Computed values

We ran r²SCAN on CaLaPd₆B (F4̄3m, No. 216) and found that its bulk modulus is 128 GPa.

When LaLuB₂O₆ (P1̄, No. 2) is calculated with r²SCAN, the formation enthalpy is -3.3 eV atom⁻¹.